Calculated properties

| Crystal | Space group | Method | Result |
|---|---|---|---|
| cubic Rb<sub>2</sub>HgMnCl<sub>6</sub> | Fm-3m | r2SCAN+U+rVV10 | electron effective mass m<sub>n</sub>* (density of states) 0.31 m0; N<sub>c</sub> at 300 K 4.4e+18 per cm³; splitting between the lowest CB and the next like-spin CB 1.42 eV; effective mass (holes) 0.57 m0; valence-band density-of-states effective mass 1.4 m0; N<sub>v</sub> at 300 K 3.9e+19 per cm³ |
| Mo2O2(PO4)(P2O7) | P-1 | r2SCAN+U | electron effective mass m<sub>n</sub>* (density of states) 20 m0; N<sub>c</sub> at 300 K 2.2e+21 per cm³; splitting between the lowest CB and the next like-spin CB 0.24 eV; exchange splitting between the conduction band minima of the two spin channels 0.02 eV; valence-band density-of-states effective mass 12 m0; N<sub>v</sub> at 300 K 1.1e+21 per cm³ |
| rhombohedral Ra<sub>2</sub>SbCl | R-3m | r2SCAN+rVV10 | electron effective mass m<sub>n</sub>* (density of states) 1.0 m0; N<sub>c</sub> at 300 K 2.6e+19 per cm³; CB1–CB2 separation 1.92 eV; effective mass (holes) 2.8 m0; valence-band density-of-states effective mass 11 m0; N<sub>v</sub> at 300 K 9.4e+20 per cm³ |
| orthorhombic LiGaOS | Pmc2<sub>1</sub> | DFT-r2SCAN | electron effective mass m<sub>n</sub>* (density of states) 0.34 m0; N<sub>c</sub> at 300 K 4.9e+18 per cm³; CB1–CB2 separation 1.57 eV; effective mass (holes) 1.3 m0; valence-band density-of-states effective mass 2.2 m0; N<sub>v</sub> at 300 K 8e+19 per cm³ |
| rhombohedral barium hexafluoroplatinate | R-3 | DFT-r2SCAN | electron effective mass m<sub>n</sub>* (density of states) 15 m0; N<sub>c</sub> at 300 K 1.5e+21 per cm³; CB1–CB2 separation 0.00 eV; effective mass (holes) 11 m0; valence-band density-of-states effective mass 25 m0; N<sub>v</sub> at 300 K 3.2e+21 per cm³ |
| trigonal RbPbLaCl<sub>6</sub> | P-31c | r2SCAN+rVV10 | electron effective mass m<sub>n</sub>* (density of states) 34 m0; N<sub>c</sub> at 300 K 5e+21 per cm³; CB1–CB2 separation 0.00 eV; effective mass (holes) 19 m0; valence-band density-of-states effective mass 19 m0; N<sub>v</sub> at 300 K 2.2e+21 per cm³ |
| PtSiS | Pca21 | DFT-r2SCAN | electron effective mass m<sub>n</sub>* (density of states) 0.74 m0; N<sub>c</sub> at 300 K 1.6e+19 per cm³; CB1–CB2 separation 0.40 eV; effective mass (holes) 0.46 m0; valence-band density-of-states effective mass 1.3 m0; N<sub>v</sub> at 300 K 3.8e+19 per cm³ |
| cubic Na<sub>3</sub>Co(CO<sub>3</sub>)<sub>2</sub>Cl | Fd-3 | r2SCAN+U | electron effective mass m<sub>n</sub>* (density of states) 3.6 m0; N<sub>c</sub> at 300 K 1.7e+20 per cm³; splitting between the lowest CB and the next like-spin CB 0.03 eV; exchange splitting between the conduction band minima of the two spin channels 0.94 eV; effective mass (holes) 18 m0; valence-band density-of-states effective mass 11 m0 |
| monoclinic C<sub>10</sub>H<sub>9</sub>ClCuN<sub>2</sub>O<sub>5</sub> | C2/m | r2SCAN+rVV10 | electron effective mass m<sub>n</sub>* (density of states) 12 m0; N<sub>c</sub> at 300 K 1e+21 per cm³; splitting between the lowest CB and the next like-spin CB 0.04 eV; exchange splitting between the conduction band minima of the two spin channels 0.06 eV; valence-band density-of-states effective mass 12 m0; N<sub>v</sub> at 300 K 1e+21 per cm³ |
| rhombohedral HgSnCl<sub>2</sub> | R-3m | r2SCAN+rVV10 | electron effective mass m<sub>n</sub>* (density of states) 0.47 m0; N<sub>c</sub> at 300 K 8.2e+18 per cm³; CB1–CB2 separation 1.82 eV; effective mass (holes) 0.67 m0; valence-band density-of-states effective mass 1.8 m0; N<sub>v</sub> at 300 K 6e+19 per cm³ |
| tetragonal osmium tetroxide | I-42m | r2SCAN+rVV10 | electron effective mass m<sub>n</sub>* (density of states) 2.1 m0; N<sub>c</sub> at 300 K 7.7e+19 per cm³; CB1–CB2 separation 0.01 eV; effective mass (holes) 6.8 m0; valence-band density-of-states effective mass 13 m0; N<sub>v</sub> at 300 K 1.1e+21 per cm³ |
| tetragonal Li<sub>2</sub>YScPd<sub>2</sub>Sn<sub>2</sub> | P-4m2 | DFT-r2SCAN | electron effective mass m<sub>n</sub>* (density of states) 1.1 m0; N<sub>c</sub> at 300 K 3e+19 per cm³; CB1–CB2 separation 0.00 eV; effective mass (holes) 0.31 m0; valence-band density-of-states effective mass 1.5 m0; N<sub>v</sub> at 300 K 4.6e+19 per cm³ |
| tetragonal AgCuIn<sub>2</sub>Te<sub>4</sub> | I-4 | r2SCAN+rVV10 | electron effective mass m<sub>n</sub>* (density of states) 0.058 m0; N<sub>c</sub> at 300 K 3.5e+17 per cm³; CB1–CB2 separation 1.24 eV; effective mass (holes) 0.53 m0; valence-band density-of-states effective mass 1.5 m0; N<sub>v</sub> at 300 K 4.7e+19 per cm³ |
| monoclinic Mn<sub>4</sub>Ta<sub>2</sub>O<sub>9</sub> | Cc | r2SCAN+U | electron effective mass m<sub>n</sub>* (density of states) 6.0 m0; N<sub>c</sub> at 300 K 3.7e+20 per cm³; splitting between the lowest CB and the next like-spin CB 0.01 eV; effective mass (holes) 9.9 m0; valence-band density-of-states effective mass 9.4 m0; N<sub>v</sub> at 300 K 7.2e+20 per cm³ |
| triclinic Mg<sub>3</sub>Fe<sub>4</sub>V<sub>6</sub>O<sub>24</sub> | P-1 | r2SCAN+U | electron effective mass m<sub>n</sub>* (density of states) 16 m0; N<sub>c</sub> at 300 K 1.6e+21 per cm³; splitting between the lowest CB and the next like-spin CB 0.01 eV; effective mass (holes) 10 m0; valence-band density-of-states effective mass 8.0 m0; N<sub>v</sub> at 300 K 5.6e+20 per cm³ |
| delafossite CuGaO2 | R-3m | DFT-r2SCAN | electron effective mass m<sub>n</sub>* (density of states) 0.50 m0; N<sub>c</sub> at 300 K 8.9e+18 per cm³; CB1–CB2 separation 4.00 eV; effective mass (holes) 2.0 m0; valence-band density-of-states effective mass 14 m0; N<sub>v</sub> at 300 K 1.3e+21 per cm³ |
| C10H9AuBrNS | P-1 | r2SCAN+rVV10 | electron effective mass m<sub>n</sub>* (density of states) 4.4 m0; N<sub>c</sub> at 300 K 2.3e+20 per cm³; CB1–CB2 separation 0.24 eV; effective mass (holes) 4.3 m0; valence-band density-of-states effective mass 5.5 m0; N<sub>v</sub> at 300 K 3.3e+20 per cm³ |
| trigonal Tl<sub>3</sub>MgCd<sub>2</sub>F<sub>9</sub> | P-3m1 | DFT-r2SCAN | electron effective mass m<sub>n</sub>* (density of states) 1.2 m0; N<sub>c</sub> at 300 K 3.5e+19 per cm³; CB1–CB2 separation 0.80 eV; effective mass (holes) 2.3 m0; valence-band density-of-states effective mass 14 m0; N<sub>v</sub> at 300 K 1.4e+21 per cm³ |
| RbLu(NH2)4 | C2/c | DFT-r2SCAN | electron effective mass m<sub>n</sub>* (density of states) 0.46 m0; N<sub>c</sub> at 300 K 7.8e+18 per cm³; CB1–CB2 separation 1.55 eV; effective mass (holes) 4.7 m0; valence-band density-of-states effective mass 12 m0; N<sub>v</sub> at 300 K 9.9e+20 per cm³ |
| cubic Fr<sub>2</sub>KGdI<sub>6</sub> | Fm-3m | r2SCAN+rVV10 | electron effective mass m<sub>n</sub>* (density of states) 23 m0; N<sub>c</sub> at 300 K 2.8e+21 per cm³; splitting between the lowest CB and the next like-spin CB 0.04 eV; exchange splitting between the conduction band minima of the two spin channels 0.71 eV; effective mass (holes) 1.6 m0; valence-band density-of-states effective mass 5.8 m0 |
| NaFeCl14 | P1 | r2SCAN+rVV10 | electron effective mass m<sub>n</sub>* (density of states) 9.5 m0; N<sub>c</sub> at 300 K 7.3e+20 per cm³; splitting between the lowest CB and the next like-spin CB 0.18 eV; effective mass (holes) 7.4 m0; valence-band density-of-states effective mass 5.6 m0; N<sub>v</sub> at 300 K 3.4e+20 per cm³ |
| triclinic Ca<sub>2</sub>Cr(PO<sub>4</sub>)<sub>2</sub>·2H<sub>2</sub>O | P-1 | r2SCAN+U | electron effective mass m<sub>n</sub>* (density of states) 8.8 m0; N<sub>c</sub> at 300 K 6.5e+20 per cm³; splitting between the lowest CB and the next like-spin CB 0.82 eV; exchange splitting between the conduction band minima of the two spin channels 0.85 eV; effective mass (holes) 12 m0; valence-band density-of-states effective mass 7.4 m0 |
| monoclinic ordered Rb<sub>0.5</sub>Li<sub>0.5</sub>F | C2/c | DFT-r2SCAN | electron effective mass m<sub>n</sub>* (density of states) 0.55 m0; N<sub>c</sub> at 300 K 1e+19 per cm³; CB1–CB2 separation 1.84 eV; effective mass (holes) 24 m0; valence-band density-of-states effective mass 32 m0; N<sub>v</sub> at 300 K 4.5e+21 per cm³ |
| tetragonal Li<sub>7</sub>MnN<sub>4</sub> | P4<sub>2</sub>/nmc | DFT-r2SCAN | electron effective mass m<sub>n</sub>* (density of states) 6.1 m0; N<sub>c</sub> at 300 K 3.8e+20 per cm³; splitting between the lowest CB and the next like-spin CB 0.00 eV; effective mass (holes) 2.2 m0; valence-band density-of-states effective mass 3.0 m0; N<sub>v</sub> at 300 K 1.3e+20 per cm³ |
| CaMn(BO3)2 | R-3 | r2SCAN+U | electron effective mass m<sub>n</sub>* (density of states) 18 m0; N<sub>c</sub> at 300 K 1.9e+21 per cm³; splitting between the lowest CB and the next like-spin CB 0.08 eV; effective mass (holes) 4.5 m0; valence-band density-of-states effective mass 12 m0; N<sub>v</sub> at 300 K 1e+21 per cm³ |
| monoclinic LiCaGdS<sub>3</sub> | C2/m | DFT-r2SCAN | electron effective mass m<sub>n</sub>* (density of states) 0.51 m0; N<sub>c</sub> at 300 K 9.1e+18 per cm³; splitting between the lowest CB and the next like-spin CB 0.86 eV; effective mass (holes) 1.2 m0; valence-band density-of-states effective mass 3.1 m0; N<sub>v</sub> at 300 K 1.3e+20 per cm³ |
| monoclinic FeAsTe | P2<sub>1</sub>/c | DFT-r2SCAN | electron effective mass m<sub>n</sub>* (density of states) 3.9 m0; N<sub>c</sub> at 300 K 2e+20 per cm³; CB1–CB2 separation 0.00 eV; effective mass (holes) 2.6 m0; valence-band density-of-states effective mass 3.3 m0; N<sub>v</sub> at 300 K 1.5e+20 per cm³ |
| monoclinic Cs<sub>3</sub>NdAc<sub>2</sub>Se<sub>6</sub> | C2/m | r2SCAN+rVV10 | electron effective mass m<sub>n</sub>* (density of states) 1.2 m0; N<sub>c</sub> at 300 K 3.2e+19 per cm³; CB1–CB2 separation 0.35 eV; effective mass (holes) 1.2 m0; valence-band density-of-states effective mass 2.3 m0; N<sub>v</sub> at 300 K 8.7e+19 per cm³ |
| monoclinic ScGa<sub>2</sub>MoO<sub>6</sub> | C2/c | r2SCAN+U | electron effective mass m<sub>n</sub>* (density of states) 0.45 m0; N<sub>c</sub> at 300 K 7.7e+18 per cm³; splitting between the lowest CB and the next like-spin CB 0.91 eV; effective mass (holes) 5.5 m0; valence-band density-of-states effective mass 4.5 m0; N<sub>v</sub> at 300 K 2.4e+20 per cm³ |
| orthorhombic Tl<sub>2</sub>VBrCl<sub>5</sub> | Imm2 | r2SCAN+U+rVV10 | electron effective mass m<sub>n</sub>* (density of states) 3.1 m0; N<sub>c</sub> at 300 K 1.4e+20 per cm³; splitting between the lowest CB and the next like-spin CB 0.02 eV; effective mass (holes) 1.6 m0; valence-band density-of-states effective mass 2.1 m0; N<sub>v</sub> at 300 K 7.9e+19 per cm³ |
| hexagonal Cs<sub>6</sub>MoP<sub>4</sub> | P6<sub>3</sub>mc | r2SCAN+rVV10 | electron effective mass m<sub>n</sub>* (density of states) 4.1 m0; N<sub>c</sub> at 300 K 2.1e+20 per cm³; CB1–CB2 separation 0.14 eV; effective mass (holes) 1.6 m0; valence-band density-of-states effective mass 1.6 m0; N<sub>v</sub> at 300 K 5.2e+19 per cm³ |
| monoclinic CaIrF<sub>6</sub>·2H<sub>2</sub>O | P2<sub>1</sub>/c | DFT-r2SCAN | electron effective mass m<sub>n</sub>* (density of states) 25 m0; N<sub>c</sub> at 300 K 3.2e+21 per cm³; splitting between the lowest CB and the next like-spin CB 0.00 eV; effective mass (holes) 13 m0; valence-band density-of-states effective mass 9.1 m0; N<sub>v</sub> at 300 K 6.9e+20 per cm³ |